Simulation summary

Compound & Symmetry & Case & Method & Result & observed \\
\hline
hafnium molybdate (HfMo2O8) & P4/nnc, no. 126 & - & r2SCAN & bulk elastic modulus 54 GPa & - \\
K2Ca4AuSnSb2 & I4/mmm, no. 139 & - & r2SCAN+rVV10 & enthalpy of formation -0.86 eV per atom & - \\
33R-silicon carbide & - & - & a calculation of effective masses (r2SCAN on HSE06's structure, without spin-orbit coupling) & energy separation between the CBM and the opposite-spin conduction band edge 0.00 eV; energy of the next band above the CBM at the same k-point, relative to the CBM 0.50 eV; minimum splitting between the top two valence bands near the VBM 0.00 eV; hole effective mass in the lightest direction 1.14 m_0; effective hole mass mh* along the direction of largest mass 5.03 m_0; depth of the highest opposite-spin valence state below the valence band maximum 0.00 eV & SiC (α, hexagonal, P63mc): hole mass = 1 m_e \\
Rb2NaVSe4 & Fddd & - & r2SCAN+rVV10 & net magnetic moment μ 0.00 Bohr magnetons per atom & - \\
NiZn15Si16P32 & P2 & - & HSE06 & theoretical bandgap 1.47 eV & - \\
LiGdHg16Be2Se20 & P-4, no. 81 & - & HSEsol & theoretical bandgap 0.76 eV & - \\
La3Mo2N6 & I4/mmm & (110) surface & r2SCAN & workfunction 4.06 eV & - \\
scandium carbodiimide (Sc2(CN2)3) & R-3c, no. 167 & - & r2SCAN & atomic volume 13.5 Å3/atom & - \\
Gd3O(CO3)3(OH) & C2 & site: Gd6 & PBEsol ΔSCF & ΔE_Stokes(Ce³⁺) 0.84 eV & - \\
B33 ZrNi & Cmcm & elements: metals & r2SCAN & lowest formation energy of an AB + BA antisite defect pair 3.01 eV & - \\
LuScPd & I4122 & - & r2SCAN & atomic volume 21.3 Å3/atom & - \\
Ni4CdGa3Bi & P4/nmm, no. 129 & - & PBEsol & enthalpy of formation -0.26 eV per atom & - \\
RbSnGeSiP3 & Pnma, no. 62 & - & r2SCAN+rVV10 & elongation of the Wulff shape 1.05; flatness of the Wulff construction 1.57; Wulff area fraction of the main facet family 38 %; weighted surface energy of the Wulff shape 0.55 J/m2; nanoparticle formation energy (size 5 nm) -0.215 eV per atom; particle sphericity from the Wulff construction 0.88 & - \\
HfTi2N3 & C2/m & (10-1) surface & r2SCAN & workfunction 2.47 eV & - \\
Cs2Nd2Se3S & R-3m, no. 166 & - & the study of doping limits (r2SCAN+rVV10, against HSE06's band edges) & p-type doping limit relative to the valence band maximum -0.09 eV; E_CBM − E_pin for n-type doping -0.80 eV; max(n-type doping limit below CBM, p-type doping limit above VBM) -0.09 eV & - \\
(12-30)-oriented Nb3S4 surface & P63/m, no. 176 & - & r2SCAN+rVV10 & specific surface energy 1.13 J/m2 & - \\